{"compound": "gaseous [Ga(OSiMe3)3]2", "method": "PBE0-D3(BJ)", "shortest Ga-O distance (centre to ligand) [Å]": 1.768, "longest Ga-O distance (centre to ligand) [Å]": 1.912, "intrinsic atomic orbital charge on the central Ga [e]": 1.19, "Bader charge on the central Ga [e]": 1.99, "distance between the two central atoms [Å]": 2.862}